First-principles data

formula; symmetry; case; theory; remark; result
bond scission in a free NbCl5(PH3) molecule to form NbCl5 and PH3; -; -; ωB97M-V//ωB97X-D3(BJ); not checked against measurements; bond dissociation energy (BDE) at 0 K 0.54 eV
decomposition of the IrO adsorbate to Ir and O adatoms on iridium (211); -; -; harmonic transition-state theory on RPBE//rev-vdW-DF2; the barrier may be too low, as DFT didn't follow the whole path; "log10 of the rate constant of the forward reaction in s⁻¹ at 200 °C -1.7; log10 of the rate constant of the forward reaction in s⁻¹ at 300 °C 0.7; log10 of the rate constant of the forward reaction in s⁻¹ at 400 °C 2.5; lg(k_rev/s⁻¹) at 300 °C, site-normalised, unit coverages 3.3"
amorphous Ga-Zn oxide (Ga:Zn = 1:1); -; "O atom (bonded to 3 Ga; 2.45 Å from the defect) at an O vacancy holding two H (charge 0; as two H on metals; the missing O was bonded to 2 Ga and 1 Zn; nearest metals Ga at 1.8 Å, Zn at 1.9 Å, Ga at 2.2 Å, Zn at 3.2 Å and Ga at 3.2 Å)"; r²SCAN; "such values missed their lab check; a learned potential made the glass"; "electric quadrupole coupling constant C_Q of the O-17 nucleus 6.37 MHz; η (EFG) 0.43"
Si; Fd-3m, no. 227; Bi_Si at the (111) intrinsic stacking fault, charge +1; PBEsol on rescaled r²SCAN geometries (VASP); not checked against measurements; E_seg at the site nearest the fault plane, negative for binding -0.057 eV